Calculated properties

β-zinc pyrovanadate, -1.2% uniaxial strain parallel to [100] by MACE-MPA-0+D3(BJ) (machine-learned potential) → energy difference ΔE with respect to the unstrained lattice 0.282 meV per atom, stress along the uniaxial loading direction (positive for tension) -0.644 GPa